When Ti-site-substituted SrTiO3 in the perovskite structure (6 Sn per 8 f.u.) (one quasi-random cell, stress-free, space group P21, pseudocubic axes a ≤ b ≤ c) is calculated with r²SCAN+rVV10 (remark: this method missed its lab check; omits the quantum motion that keeps real SrTiO3 non-polar), the frequency of the soft mode polarized along a is 149 cm^-1, the frequency of the b-polarised soft phonon is 221 cm^-1, the c-axis soft-mode frequency is 244 cm^-1, the proportion of the ionic dielectric response along a arising from the soft phonon is 0.19, the soft-mode dielectric strength normalised to the sum over all polar phonons (E ∥ b) is 0.08 and the fractional soft-mode contribution to ε_ion along c is 0.22.

When gaseous TiCl4(PMe3) (name: tetrachloro(trimethylphosphine)titanium) is calculated with ωB97M-V//ωB97X-D3(BJ) (remark: not checked against measurements), the vertical ionisation energy (VIE) is 9.24 eV, the first adiabatic ionization energy is 8.28 eV and the electron affinity (vertical) is 2.27 eV.

When an O atom (bonded to 5 In at 2.25 to 2.44 Å) in a-In2O3 (defect-free, quenched sample 3) is calculated with LAK on r²SCAN geometries (remark: such values missed their lab check; a learned potential made the glass), the nuclear quadrupole coupling constant C_Q of ¹⁷O is 2.57 MHz.

We ran a mean-field microkinetic model on optB88-vdW//rev-vdW-DF2 (worse than guessing on published processes) on the CpIr(CO)2/purge/O2/purge/H2/purge recipe for thermal ALD of Ir on Ir(211) (doses: 10 Pa for 2 s then 100 Pa for 10 s then 100 Pa for 10 s, with 5 s purges) (remark: this model missed its lab check; every site acts as a step edge in the model; the precursor already loosens a ligand as it lands; the model has no sink for the precursor's carbon, so any that stays limits growth; the window has gaps) and found that its low-temperature edge of the ALD window for temperatures scanned from 50 to 400 °C is 100 °C.